{"compound": "R3m-phase InGaZnO4 doped on the Ga site at Nb/(Nb + Ga) = 25 at.% (3.1×10²¹ Nb atoms/cm³)", "system": "Ga and Zn ordered into separate layers, periodic C1h impurity centers in the neutral charge state, lattice vectors from r2SCAN before doping, SOC off", "method": "HSE06 on r²SCAN geometries", "remark": "not checked against measurements; another form is close in energy, and other methods may prefer it", "mean energy of the minority-spin Nb d level in the conduction band (above the valence band edge) [eV]": 6.02, "bottom of the minority-spin Nb d level in the conduction band (above the valence band edge) [eV]": 5.31, "top of the minority-spin Nb d level in the conduction band (above the valence band edge) [eV]": 6.61, "occupation of the minority-spin Nb d state in the CB [%]": 0.0, "share on Nb of the minority-spin Nb d level in the conduction band [%]": 65}
{"compound": "R3m-phase InGaZnO4 doped on the Ga site at Nb/(Nb + Ga) = 11.1 at.% (1.4×10²¹ Nb atoms/cm³)", "system": "Ga and Zn ordered into separate layers, periodic C1h impurity centers in the neutral charge state, lattice vectors from r2SCAN before doping, SOC off", "method": "LAK on r²SCAN geometries", "remark": "not checked against measurements; another form is close in energy, and other methods may prefer it", "mean energy of the minority-spin Nb d level in the conduction band (above the valence band edge) [eV]": 4.64, "bottom of the minority-spin Nb d level in the conduction band (above the valence band edge) [eV]": 4.22, "top of the minority-spin Nb d level in the conduction band (above the valence band edge) [eV]": 5.04, "occupation of the minority-spin Nb d state in the CB [%]": 0.0, "share on Nb of the minority-spin Nb d level in the conduction band [%]": 63}